First-principles data

According to HSE03+SOC, Ca2HfZrSbP3 (Pm) has a density of states within about 0.2 eV of the Fermi level of 0.121 states/eV per atom.
According to LDA, TaRuNiAl (P4mm, #99) has a density of states within about 0.2 eV of the Fermi level of 0.832 states/eV per atom and a mean Fermi velocity of 3.427 10⁵ m/s.